Calculated properties

- molybdenum phosphide in P-6m2, uniaxial strain ∥ [11-20]: -1%: MACE-MPA-0 (machine-learned potential) lowest optical phonon at the zone centre (negative if imaginary) 200.2 cm⁻¹
- nickel bismuthide in P6_3/mmc, using the NiSb cell parameters: DFT (PBEsol) mean distance to the nearest neighbour 2.564 Å, mean distance from the Bi site to its 6 nearest neighbours 2.592 Å
- KBiZr2O6 in Pmm2: HSE06@PBE computed smallest direct gap 4.800 eV
- InNbS4 in P-6m2, +1.6% (0001) biaxial strain: PBE+D3(BJ) strain normal to the (0001) plane -2.802 %
- barium zirconate in I4/mcm, uniaxial strain ∥ [001]: -1.5%: DFT (r2SCAN) computed band gap 3.79 eV; vs lab value: unstrained BaZrO3 (cubic perovskite, Pm-3m): band gap 5.3 eV
- TiWCP in P-6m2, uniaxial strain ∥ [0001]: +1%: LAK density of states within about 0.2 eV of the Fermi level 0.385 states/eV per atom
- YLuTa2O8 in P2, uniaxial strain ∥ [100]: +3%: DFT (PBE) (remark: doubtful) longest distance from O to its first shell of neighbours 2.301 Å, mean transverse strain -1.299 %
- MoReTe4 in P-6m2: SCAN density of states within about 0.2 eV of the Fermi level 0.564 states/eV per atom
- K2Ca2AsBi in P4mm: MACE-MPA-0 (machine-learned potential) elastic constant C44 9.44 GPa, Poisson's ratio (Hill average) 0.276, longitudinal speed of sound in a polycrystal 3.430 km/s, transverse speed of sound in a polycrystal 1.908 km/s, elastic Debye temperature 190.8 K
- Hf2Au3Ga3 in Amm2: RPBE volume 18.5 Å³/atom
- zirconium nitride in P6_3/mmc, -3% (0001) biaxial strain: WC (remark: without LO-TO splitting) highest zone-center phonon frequency 652 cm-1
- ZB indium phosphide, -1.5% (001) biaxial strain: GW (G0W0@PBE) computed band gap 1.24 eV; vs lab value: InP (F-43m): band gap 1.3 eV (p-type)
- YGa6 in Pm-3m: DFT (r2SCAN) density of states within about 0.2 eV of the Fermi level 0.615 states/eV per atom
- ordered Ga0.6Al0.4As0.8Sb0.2 in R3m, -1.6% (0001) biaxial strain: GFN1-xTB (tight binding) volume 23.4 Å³/atom
- NaIrSi3 in I4mm: SevenNet-0 (machine-learned potential) (remark: doubtful: it relaxed to a cell whose proportions differ from the given one's by over 8%) volume 17.3 Å³/atom
- Ga2SbB3N6 in P3m1: hybrid DFT (HSE06) computed band gap 0.00 eV